First-principles data

In1 La1 N5 Sc3 (Imm2, #44) | PBEsol (remark: without LO-TO splitting) | highest phonon wavenumber at q = 0 (without LO–TO splitting): 571 1/cm
Ag1 B2 K1 O4 (Cm, #8) | PBEsol (remark: doubtful) | hole effective mass m_h* harmonically averaged over directions: 3.107 mₑ
Mg1 Nb1 Pt2 (P4/mmm, #123) | PET-OMat-S (machine-learned potential) | single-crystal elastic constant C44: 108.8 GPa | ν_VRH: 0.272 | polycrystalline longitudinal sound velocity: 4.565 km s⁻¹ | v_t (polycrystal): 2.557 km s⁻¹ | Debye temperature from elastic constants: 335.0 K
MAX-phase Ti2AlN, biaxial ε_∥ = +0.5%, (0001) plane | r2SCAN | lowest q = 0 optical phonon frequency ν_opt (minus sign if imaginary): 108.5 1/cm